Computed values

## elementary step CHC(CH)O* + * → CHCO* + CH* on Ru(10-15)
r2SCAN+rVV10//rev-vdW-DF2 results
remark: the same calculation in rev-vdW-DF2 missed its lab check
reaction barrier measured from the adsorbed reactant: 1.00 eV

## reaction Ta(N(CH3)2)* → Ta(CH3NCH2)* + H* on N-terminated ε-TaN(10-11)
r2SCAN+rVV10//rev-vdW-DF2 results
remark: the same calculation in rev-vdW-DF2 missed its lab check; the barrier may be too low, as DFT didn't follow the whole path
reaction barrier measured from the adsorbed reactant: 0.51 eV

## SiHN(CH3)2* → N(CH3)2* + SiH* on Si-terminated RhSi(011) (MnP type, lattice parameters b < a < c)
r2SCAN+rVV10//rev-vdW-DF2 results
remark: the same calculation in rev-vdW-DF2 missed its lab check; the top lies below the separated reactants or products
reaction barrier measured from the adsorbed reactant: 0.58 eV

## surface step SiH3F(ads) → SiH3(ads) + F(ads) on CsCl-structured RuSi(110) with mixed Ru/Si termination
optB88-vdW//rev-vdW-DF2 results
remark: the same calculation in rev-vdW-DF2 missed its lab check; it probably has a faster way to split
reaction barrier measured from the adsorbed reactant: 0.99 eV
E_TS relative to the gas-phase reactant: -0.49 eV

## the reaction Ir(CH2CHCH2)2* → Ir(CH2CHCH2)(CH2CHCH)* + H* on Ir(111)
r2SCAN+rVV10//rev-vdW-DF2 results
remark: the same calculation in rev-vdW-DF2 missed its lab check; the barrier may be far too high, as the path may not begin at the reactant's lowest pose
reaction barrier measured from the adsorbed reactant: 0.65 eV

## CHNH* → CH* + NH* on Al/Rh-terminated RhAl(110)
RPBE//rev-vdW-DF2 results
reaction barrier measured from the adsorbed reactant: 1.51 eV

## reaction chd* → cyclo[CH2CHCHCHCHCH]* + H* on Al-terminated γ-TiAl(110), chd: 1,3-cyclohexadiene
RPBE//rev-vdW-DF2 results
remark: the reactant is unbound in this method, so this means little
reaction barrier measured from the adsorbed reactant: 1.02 eV

## the reaction SiHI* → SiH* + I* on Mo/Si-terminated tetragonal MoSi2(110)
r2SCAN+rVV10//rev-vdW-DF2 results
remark: the same calculation in rev-vdW-DF2 missed its lab check; the saddle is mainly another motion than the bond's breaking
reaction barrier measured from the adsorbed reactant: 0.12 eV

## loss of one H atom from adsorbed CHCHCHCHCHCH to the Rh(111) surface, leaving CHCHCHCHCHC* and H*
RPBE//rev-vdW-DF2 results
reaction barrier measured from the adsorbed reactant: 0.48 eV

## the reaction C2H6* → C2H5* + H* on Si-terminated CoSi2(111)
r2SCAN+rVV10//rev-vdW-DF2 results
remark: the same calculation in rev-vdW-DF2 missed its lab check
reaction barrier measured from the adsorbed reactant: 1.07 eV
E_TS relative to the gas-phase reactant: 0.87 eV

## the reaction Ti(N(CH3)2)4* → Ti(N(CH3)2)3* + N(CH3)2* on Si-terminated C54-TiSi2(111)
r2SCAN+rVV10//rev-vdW-DF2 results
remark: the same calculation in rev-vdW-DF2 missed its lab check
reaction barrier measured from the adsorbed reactant: 0.35 eV
E_TS relative to the gas-phase reactant: -1.68 eV

## CHNH* → CH* + NH* on Al/Ir-terminated IrAl(110)
r2SCAN+rVV10//rev-vdW-DF2 results
remark: the same calculation in rev-vdW-DF2 missed its lab check
reaction barrier measured from the adsorbed reactant: 1.36 eV

## the reaction CH3C(C)NCHC* → CH2C(C)NCHC* + H* on Ni(111)
optB88-vdW//rev-vdW-DF2 results
remark: the same calculation in rev-vdW-DF2 missed its lab check
reaction barrier measured from the adsorbed reactant: 1.37 eV

## reaction Ti(CH3CH(CH3)O)2(NH3)* → Ti(CH3CH(CH3)O)(NH3)* + CH3CH(CH3)O* on N/Ti-terminated TiN(100)
optB88-vdW//rev-vdW-DF2 results
remark: the same calculation in rev-vdW-DF2 missed its lab check; the top lies below the separated reactants or products
reaction barrier measured from the adsorbed reactant: 1.46 eV

## the reaction Ni(acac)* → Ni(CH3C(O)CHC(CH2)O)* + H* on Ni/Si-terminated NiSi(010) (axes b < a < c), acac: acetylacetonate
optB88-vdW//rev-vdW-DF2 results
remark: the same calculation in rev-vdW-DF2 missed its lab check
reaction barrier measured from the adsorbed reactant: 0.85 eV

## elementary step CCCCC* → CCC* + C2* on Si-terminated PtSi(011) (b < a < c setting)
r2SCAN+rVV10//rev-vdW-DF2 results
remark: the same calculation in rev-vdW-DF2 missed its lab check; a much lower path may exist
reaction barrier measured from the adsorbed reactant: 2.95 eV

## loss of one H atom from adsorbed CH3NHCHCH2 to the Co(0001) surface, leaving CH3NHCCH2* and H*
RPBE//rev-vdW-DF2 results
reaction barrier measured from the adsorbed reactant: 0.55 eV
E_TS relative to the gas-phase reactant: 0.44 eV

## Mo(CO)6* → Mo(CO)5* + CO* on Mo(110) with 9.1 CO/nm² preadsorbed, simulation cell of 1.75 nm² in the surface plane
r2SCAN+rVV10//rev-vdW-DF2 results
remark: the same calculation in rev-vdW-DF2 missed its lab check on clean surfaces' barriers
reaction barrier measured from the adsorbed reactant: 0.69 eV
E_TS relative to the gas-phase reactant: -2.17 eV
ΔE_a,app (covered − clean), with gas-phase reference states: 2.98 eV

## loss of one H atom from adsorbed CH3NCH2 to the W(110) surface, leaving CH3NCH* and H*
optB88-vdW//rev-vdW-DF2 results
remark: the same calculation in rev-vdW-DF2 missed its lab check
reaction barrier measured from the adsorbed reactant: 0.30 eV
E_TS relative to the gas-phase reactant: -2.41 eV

## dissociation of adsorbed CH2C(CH2)NH into CH2C(CH2)N* and H* on Si-terminated NiSi2(111)
optB88-vdW//rev-vdW-DF2 results
remark: the same calculation in rev-vdW-DF2 missed its lab check
reaction barrier measured from the adsorbed reactant: 1.39 eV

## surface reaction RuH2(PF3)_ads → RuH2_ads + PF3_ads on RuAl(100), Al termination
optB88-vdW//rev-vdW-DF2 results
remark: the same calculation in rev-vdW-DF2 missed its lab check
reaction barrier measured from the adsorbed reactant: 1.64 eV

## the reaction CHC* → CH* + C* on Ni-terminated δ-Ni2Si(100) (axes b < a < c)
r2SCAN+rVV10//rev-vdW-DF2 results
remark: the same calculation in rev-vdW-DF2 missed its lab check
reaction barrier measured from the adsorbed reactant: 1.79 eV

## dissociation of adsorbed CH2NH into CH2N* and H* on Si-terminated Mo3Si(110)
r2SCAN+rVV10//rev-vdW-DF2 results
remark: the same calculation in rev-vdW-DF2 missed its lab check
reaction barrier measured from the adsorbed reactant: 1.44 eV
E_TS relative to the gas-phase reactant: -0.33 eV

## cleavage of the acetylacetonate ligand from adsorbed Al(C2H5)2(acac) on Al/Ni-terminated NiAl(110) (both fragments remaining adsorbed), acac: acetylacetonate
optB88-vdW//rev-vdW-DF2 results
remark: the same calculation in rev-vdW-DF2 missed its lab check; DFT didn't follow the whole path
reaction barrier measured from the adsorbed reactant: 1.16 eV
E_TS relative to the gas-phase reactant: 0.02 eV

## the reaction HCN* → CH* + N* on Si-terminated IrSi(011) (axes b < a < c)
rev-vdW-DF2 results
remark: this method missed its lab check; a much lower path may exist
reaction barrier measured from the adsorbed reactant: 2.30 eV
E_TS relative to the gas-phase reactant: 1.01 eV

## dissociation of adsorbed HCN into CH* and N* on Si-terminated TaSi2(10-12)
optB88-vdW//rev-vdW-DF2 results
remark: the same calculation in rev-vdW-DF2 missed its lab check
reaction barrier measured from the adsorbed reactant: 0.83 eV
E_TS relative to the gas-phase reactant: -1.20 eV

## C2H6* → 2 CH3* on Al-terminated Al3Ta(110)
RPBE//rev-vdW-DF2 results
reaction barrier measured from the adsorbed reactant: 2.81 eV
E_TS relative to the gas-phase reactant: 2.89 eV

## splitting of chemisorbed or physisorbed Al(CH3)I into AlI* + CH3* on aluminum-terminated θ-CuAl2(001)
optB88-vdW//rev-vdW-DF2 results
remark: the same calculation in rev-vdW-DF2 missed its lab check
reaction barrier measured from the adsorbed reactant: 0.70 eV

## dissociation of adsorbed (CH3)2NNH2 into adsorbed CH3N(CH3)NH and H on the Hf/N-terminated HfN(100) surface
rev-vdW-DF2 results
remark: this method missed its lab check; the program warned about an electronic state; the barrier may be too low, as DFT didn't follow the whole path
reaction barrier measured from the adsorbed reactant: 0.62 eV
E_TS relative to the gas-phase reactant: -0.81 eV

## dissociation of adsorbed SiH2OH into adsorbed SiH2 and OH on the Si-terminated (112) surface of tetragonal WSi2
r2SCAN+rVV10//rev-vdW-DF2 results
remark: the same calculation in rev-vdW-DF2 missed its lab check
reaction barrier measured from the adsorbed reactant: 0.12 eV

## reaction CHC* → CH* + C* on Si-terminated ZrSi2(021) (axes c < a < b)
RPBE//rev-vdW-DF2 results
reaction barrier measured from the adsorbed reactant: 1.21 eV

## the reaction CH3C(CH2)2NH2* → CH3C(CH)(CH2)NH2* + H* on Mo/N-terminated β-Mo2N(001)
rev-vdW-DF2 results
remark: this method missed its lab check
reaction barrier measured from the adsorbed reactant: 0.65 eV